Formula & Symmetry & System & Theory & Remark & Result \\
\hline
Si$_{2}$CGe & P6$_{3}$mc, #186 & neutral silicon-on-carbon antisite (Si$_{\mathrm{C}}$), 32-site supercell, all Δμ = 0 relative to the elemental phases & LDA & - & energy of formation -0.26 eV \\
BaPbMoWO$_{8}$ & I$\bar{4}$, #82 & - & BLYP & - & V/N 17.3 Å3/atom \\
tetrataenite (NiFe) & - & (110) slab, 5.2 Å thick & GGA-PBEsol & - & N(E) within ~0.2 eV of E$_{F}$ 1.028 states/eV per atom; spin polarization near the Fermi level -59.54 %; largest local spin magnetic moment μ$_{spin}$ 2.926 Bohr magnetons \\
CsPbF3 & Amm2 & - & HSE06@PBE & - & theoretical E$_{g}$ 4.22 eV \\
InGa4Sb5 & R3m & (11-20) surface, 8.8 Å film & GGA-PBEsol & - & E$_{vac}$ − E$_{CBM}$ 4.03 eV \\
GeSiO$_{4}$ & C222$_{1}$, #20 & - & HSE06@PBE & - & theoretical E$_{g}$ 5.94 eV \\
Li3BN2 & P42/mnm & Zn substituting for B, 1 in 4 & HSEsol & - & theoretical largest eigenvalue gap in the neighborhood of the Fermi level 3.438 eV; theoretical electronic gap between occupied and empty levels 0.000 eV \\
Sc2AsPO8 & I-4m2 & - & GGA-PBEsol & doubtful & conduction-band effective mass 0.90 m_e \\